Na2PbSnO4 [P-6m2]
functional: PBEsol
volume: 15.9 Å³/atom

orthorhombic La2Pt8P [Amm2]
functional: r2SCAN
formation energy: -1.03 eV/atom